orthorhombic IrLaC2 (Cmcm)
functional: HISS
calculated band gap: 0.00 eV

monoclinic ordered ZrS0.5SeTe0.5 (Cm), uniaxially strained by -0.5% along [010]
functional: r2SCAN+D3(BJ)
lattice constant a: 14.38 Å
lattice constant b: 3.782 Å
lattice constant c: 6.589 Å
density: 5.207 g/cm³
mean distance to the nearest neighbour: 2.657 Å
shortest distance from Zr to its first shell of neighbours: 2.560 Å

trigonal AlPSnS (P3m1)
functional: PET-OMat-S+D3(BJ) (machine-learned potential)
lowest optical phonon at the zone centre (negative if imaginary): 62.85 cm⁻¹

cubic AuPtScMg (F-43m)
functional: r2SCAN
formation energy: -0.96 eV per atom